Computed values

(10-10) surface of AlN with one NH2 group bound to each outermost aluminum atom and one hydrogen atom to each outermost nitrogen atom, C atom (in C2H3O2, which has no bond to the surface; bonded to 2 O and C) of reacted acetic acid (split into C2H3O2 (with no bond to the surface) and H (on N)), surface concentration Γ = 1.08 nm⁻² by r2SCAN ΔSCF on r2SCAN+rVV10 geometries (remark: its lab check passed, but had no case like this; other products may be lower) → core-level C 1s binding energy (from the vacuum level of the adsorbate-free surface, calibrated to one measured line) 292.06 eV
amorphous In-Ga-Zn-O (In:Ga:Zn = 3:2:1), Zn atom (bonded to 5 O; 2.51 Å from the defect) at an O vacancy holding one H (charge +1; as H on metal; the missing O was bonded to 1 In, 2 Ga and 1 Zn; nearest metals Ga at 1.9 Å, In at 2.4 Å, Zn at 2.5 Å, Ga at 2.6 Å and Ga at 3.5 Å) by DFT-r2SCAN (remark: not checked against measurements; a learned potential made the glass; without the cell's charged background, about 0.2 eV higher per unit of positive charge; with the core hole its sign may differ) → initial-state Zn 1s binding-energy shift (relative to its element's mean in the defect-free film) 0.42 eV, initial-state Zn 1s binding-energy shift (relative to the same atom without the defect) 0.17 eV
monoclinic ZrO2 in P21/c, C on O's site next to Sr on Zr's site, charge -1, spin 1/2, on the O site with 3 Zr at a mean 2.09 Å, about C1 symmetry, nucleus: Zr with 7 O at 2.05 to 2.27 Å, 3.13 Å from the atom with the most spin by DD-PBE0 on HSE06 geometries (remark: the sign means little, as η is near 1) → quadrupole coupling eQVzz/h of ⁹¹Zr -24.5 MHz
Ge transport along the (10-12)/[1-210] symmetric tilt grain boundary in hexagonal close-packed Ru by DFT-r2SCAN (remark: this method missed its lab check) → segregation energy from its most stable site in bulk Ru (negative if bound) -0.83 eV
amorphous In-Ga-Zn-O (In:Ga:Zn = 2:1:2), O atom (bonded to 2 In and 1 Ga; 3.26 Å from the defect) at an O vacancy holding one H (charge +1; as H on metal; the missing O was bonded to 3 In and 1 Zn; nearest metals In at 1.8 Å, Zn at 2.0 Å, In at 2.2 Å, Ga at 3.5 Å and Zn at 3.7 Å) by DFT-r2SCAN (remark: such values missed their lab check; a learned potential made the glass; includes a lasting rearrangement of the glass) → quadrupole coupling C_Q of ¹⁷O 5.48 MHz, field-gradient asymmetry η 0.43
Ga3AlP4 in P-43m, Ar in an interstitial position (Ar_i), atomically ordered alloy by DFT-HSE06 (remark: the carriers may be the host's own; a lower state may be missing; this method missed its lab check) → transition level above valence band (+2/0) 0.63 eV, transition level below conduction band (+2/0) 1.65 eV
ZnO(10-10) (wurtzite, clean surface), reacted Si2H6 (split into H4Si2 (on O and Zn) and 2 × H (on Zn)), surface concentration Γ = 0.75 nm⁻² by r2SCAN on r2SCAN+rVV10 geometries (remark: other products may be lower) → shift of the vacuum level by the adsorbate (relative to the adsorbate-free surface) -0.06 eV
alpha-germanium monoselenide in Pnma, Si in an interstitial position (Si_i) by r2SCAN+rVV10 (remark: this charge state isn't settled) → distance from the Si atom to its nearest neighbour, Se (charge -2) 2.24 Å
amorphous HfO2 at zero adsorbate coverage, etch step *Hf + *OH + HCl(g) → *Hf-Cl + H2O(g) (HCl turning OH into H2O; once the site has reacted with 1 HCl), 1.19 nm² slab cell by rev-vdW-DF2//r2SCAN+rVV10 (remark: not checked against measurements; a barrierless path may exist; a higher saddle may lie on the way; one patch of a glass that a learned potential made) → overall barrier (largest rise from any state to a later one, desorption included) 0.55 eV
α-cristobalite SiO2(101) surface with 4.9 single silanol groups per nm², those unreacted O-H bonds that were held in place (2 per cell) around the step O-HfCl3* + glycol → O-HfCl2(OCH2CH2OH)* + HCl (earlier: HfCl4 binds at O-H and loses Cl as HCl), 1.6 nm² per periodic cell by finite-field PBEsol (remark: not checked against measurements; another conformer than in r2SCAN+rVV10; each bond is taken as a local mode) → summed infrared intensity of their stretches (before the step, field normal to the surface) 21 km/mol
reaction NO* → N* + O* on Si/Ti-terminated C54-TiSi2(131) (axes a < b < c) by r2SCAN+rVV10//rev-vdW-DF2 (remark: the same calculation in rev-vdW-DF2 missed its lab check) → activation barrier from the adsorbed reactant 0.47 eV
Ge(111), with one H on each top Ge atom, etch step (*Ge)GeH2F + H2O(g) → *GeH + GeH2F(OH)(g) (H2O breaking the last Ge-Ge back bond), 1.25 nm² cell by r2SCAN+rVV10 (remark: its k-points omit Γ, so the gap may be too wide) → lowest unoccupied level of the slab (after the step, with any gaseous product gone, relative to vacuum) -3.20 eV
gaseous Mo(iPrCp)2, name: bis(isopropylcyclopentadienyl)molybdenum by binary-encounter-Bethe (BEB) theory on G0W0 levels//ωB97X-D3(BJ) (remark: not checked against measurements) → electron-impact ionization rate coefficient (Maxwellian electrons, kT = 2 eV) 4e-15 m³/s, electron-impact ionization rate coefficient (Maxwellian electrons, kT = 3 eV) 2e-14 m³/s, electron-impact ionization rate coefficient (Maxwellian electrons, kT = 5 eV) 9.3e-14 m³/s, electron-impact ionization rate coefficient (Maxwellian electrons, kT = 10 eV) 4e-13 m³/s
Al_Ga-F complex near the a-HfO2/a-InGaZnO4 interface, 2.9 Å into the a-InGaZnO4 from interface 1 by DFT-HSE06 (remark: one site in one model; not checked against measurements) → binding energy (positive if bound) relative to interstitial F 5.0 Å into the amorphous InGaZnO4 (Fermi level at the VBM of amorphous InGaZnO4) 0.93 eV, binding energy (positive if bound) relative to interstitial F 5.0 Å into the amorphous InGaZnO4 (Fermi level at mid-gap of amorphous InGaZnO4) 0.45 eV
Si(111), with one OH on each top Si atom, ordered monolayer of the silanetriol C4H12O3Si (O-H* + R-Si(OH)3 → O-Si(OH)2R* + H2O, R = butyl), areal density 3.13 nm⁻², 2-molecule supercell by optB88-vdW on rev-vdW-DF2 geometries (remark: not checked against measurements; the silanes aren't cross-linked) → reaction energy per molecule (from the uncoated surface and the gas, negative if favourable) -1.40 eV
Mg_4 adsorbed on pristine CoSi2(111) with an outermost Si-Co-Si trilayer, no chemical reaction with the support by r2SCAN+rVV10 (remark: this method missed its lab check) → energy of the heaped or upright form less the flat-lying form 1.79 eV
In-Ga-O in the amorphous phase (In:Ga at. ratio 1:2), O atom (bonded to 3 Ga; 2.46 Å from the defect) at interstitial H (charge -1; as a hydroxyl; nearest metals Ga at 2.3 Å, Ga at 2.4 Å, Ga at 2.6 Å, Ga at 3.0 Å and In at 3.3 Å) by DFT-r2SCAN (remark: such values missed their lab check; a learned potential made the glass; metals trap two of the electrons, and in HSE06 such forms are almost never as stable as charge +1) → quadrupole coupling C_Q of ¹⁷O 6.74 MHz, field-gradient asymmetry η 0.13
the aqueous cleavage of the Zn-O bond of Zn(OH)(H2O)2-OIn(OH)2(H2O) (a cluster model of an oxide of In, Ga, Zn or Sn, such as IGZO or ITO) by acid hydrolysis with H3O⁺, 3 further explicit waters, etchant at 1 mol/L, hydrolysis by ωB97M-V/C-PCM//B3LYP-D4 (remark: this method missed its lab check; includes the metal's uptake of water; the metal may hold too few waters; forms with a further bridge, which can be much lower, were left out) → Gibbs energy of the transition state relative to the separated reactants (Zn-O breaks, 25 °C) -46.6 kJ/mol, Gibbs energy of the product complex relative to the separated reactants (25 °C) -58.7 kJ/mol
hydrogenated amorphous silicon, with 10% H (modelled as H12Si108), reaction Si-Si + H2S → Si-SH + H-Si of one molecule with one Si-Si bond, at the bond with the lowest transition state found by r2SCAN on r2SCAN+rVV10 geometries (remark: barely checked against measurements; a learned potential made the glass; probably about 0.2 eV too low, to judge by coupled cluster on molecules) → activation barrier (from the molecule's lowest state beside the bond) 0.77 eV
CHC(C)CC adsorbed on RuAl(110) exposing both Al and Ru atoms by rev-vdW-DF2 → net Bader charge on the adsorbate -2.23 e, work function change on adsorption (one adsorbate per 1.01 nm²) 0.15 eV, highest harmonic wavenumber of the adsorbate 2976 cm-1
bare Nb(110), ordered monolayer of the carboxylic acid C7H6O2 (R-COOH → RCOO* + ½ H2, R = phenyl), 4.34 molecules per nm², 2 per cell by BEEF-vdW on rev-vdW-DF2 geometries (remark: this kind of calculation missed its lab check; such changes were mostly too negative; a carboxylate has bent over, and binds through its carbon too) → change in work function on coating -1.03 eV
In-Zn-O in the amorphous phase (In:Zn at. ratio 1:2), O atom (bonded to 2 In and 2 Zn; 2.81 Å from the defect) at an O vacancy holding one H (charge +1; as H on metal; the missing O was bonded to 2 In and 2 Zn; nearest metals Zn at 1.9 Å, In at 2.0 Å, Zn at 2.3 Å, In at 2.4 Å and Zn at 3.3 Å) by DFT-r2SCAN (remark: such values missed their lab check; a learned potential made the glass; the sign means little, as η is near 1) → quadrupole coupling C_Q of ¹⁷O -2.20 MHz, field-gradient asymmetry η 0.90
amorphous In-Ga oxide (In:Ga = 1:5), O atom (neighbours Ga at 1.83 Å (which has 4 O), Ga at 1.89 Å (4 O), Ga at 2.14 Å (5 O); 1.45 Å from the defect) at an O vacancy (charge +2; the missing O was bonded to 1 In and 2 Ga; nearest metals Ga at 1.7 Å, Ga at 2.3 Å, In at 2.5 Å, Ga at 3.0 Å and Ga at 3.2 Å), 1 eV broadening, energy scale calibrated to ZnO's measured peak by r2SCAN with half a core hole (remark: such values missed their lab check; a learned potential made the glass) → onset of the O K-edge absorption (where the cross-section reaches 0.25 Mb) 532.28 eV, centroid of the O K-edge absorption (over 528 to 548 eV) 539.01 eV, peak energy of the O K-edge absorption (1st of 3 peaks) 534.3 eV, peak energy of the O K-edge absorption (2nd of 3 peaks) 539.8 eV, peak energy of the O K-edge absorption (3rd of 3 peaks) 546.2 eV
isolated Ta adatom on an h-BN monolayer by r2SCAN+rVV10 (remark: functionals disagree on its spin) → distance to the nearest N atom (at the easiest hop's saddle) 2.37 Å, height above the clean surface's outermost atom (at the easiest hop's saddle) 2.20 Å, Bader charge (at the easiest hop's saddle) 0.29 e, magnitude of its Hirshfeld spin moment (at the easiest hop's saddle) 2.46 μB